Calculated properties

r2SCAN+rVV10 gives SrRhGa [P213] a formation energy of -0.57 eV per atom.
r2SCAN+rVV10 gives TlHfSe2 [P-3m1] a density of 8.85 g/cm³, an energy above competing phases of 2 meV/atom, a cohesive energy of 4.77 eV/atom and a states at Fermi level of 0.42 per eV per atom.